First-principles data

Mo(110) with one threefold-site O atom per two top-layer Mo atoms (2×1 periodicity), surface Mo atom (bonded to 2 O and 10 Mo, and to O of the adsorbate; 1.1 Å below the adsorbate-free surface's top heavy atom) beside intact adsorbed CoCp(CO)2, coverage = 0.89/nm2
functional: r2SCAN+rVV10
smallest bond length d(Mo–O): 2.04 Å
max. Mo-O bond distance: 2.11 Å
minimum bond distance r_min(Mo–Mo): 2.63 Å
maximum Mo–Mo bond length: 3.19 Å
Mo(surface)-O(adsorbate) bond distance: 2.28 Å

clean (0001) surface of ruthenium, Mo atom (in MoO2; bonded to 2 O, and to 2 Ru of the surface) of the adsorbed product of the step MoO2Cl* → MoO2* + Cl* (earlier: MoO2Cl2 dissociates at its bond to Cl), coverage = 0.99/nm2
functional: r2SCAN+rVV10
remark: the product may have lower forms
smallest bond length d(Mo–O): 1.70 Å
max. Mo-O bond distance: 1.81 Å
shortest Mo–Ru bond length to the surface: 2.50 Å
longest Mo–Ru(surf) bond length: 2.52 Å
height along the surface normal, measured from the adsorbate-free slab's topmost heavy atom: 2.0 Å

Si(100)-(2×1):H,NH2 with one of each on every dimer and all NH2 along the same edge of the row, Mo atom (in ClMoO2; bonded to 2 O and Cl, and to N of the surface) of the adsorbed product of the step N-H* + MoO2Cl2 → N-MoO2Cl* + HCl, coverage = 0.85/nm2
functional: r2SCAN+rVV10
remark: the product may have lower forms
smallest bond length d(Mo–O): 1.69 Å
max. Mo-O bond distance: 1.70 Å
internuclear distance of the molybdenum-chlorine bond: 2.28 Å
bond length between adsorbate Mo and surface N: 1.91 Å
height along the surface normal, measured from the adsorbate-free slab's topmost heavy atom: 1.0 Å

bare bixbyite Y2O3(111), Mo atom (in ClMoO2; bonded to 2 O and Cl, and to 2 O of the surface) of reacted MoO2Cl2 (split into ClMoO2 (on O and Y) and Cl (on Y)), coverage 0.52 per nm²
functional: r2SCAN+rVV10
remark: other products may be lower
smallest bond length d(Mo–O): 1.68 Å
max. Mo-O bond distance: 1.76 Å
internuclear distance of the molybdenum-chlorine bond: 2.45 Å
shortest Mo–O bond length to the surface: 1.96 Å
longest Mo–O(surf) bond length: 2.00 Å
height along the surface normal, measured from the adsorbate-free slab's topmost heavy atom: 1.2 Å

clean (111) surface of aluminum, Mo atom (bonded to 2 O and 2 Cl, and to 2 Al of the surface) of intact adsorbed MoO2Cl2, coverage = 0.91/nm2
functional: r2SCAN+rVV10
remark: partly dissociated, with a bond stretched by over 18%; at best metastable, as a reacted form is lower
smallest bond length d(Mo–O): 1.84 Å
max. Mo-O bond distance: 1.86 Å
smallest bond length d(Mo–Cl): 2.60 Å
max. Mo-Cl bond distance: 2.69 Å
shortest Mo–Al bond length to the surface: 2.48 Å
longest Mo–Al(surf) bond length: 3.15 Å